First-principles data

According to r2SCAN, monoclinic trilithium tantalate (P2/c, no. 13) has an elastic constant (C46) of -0.7 GPa.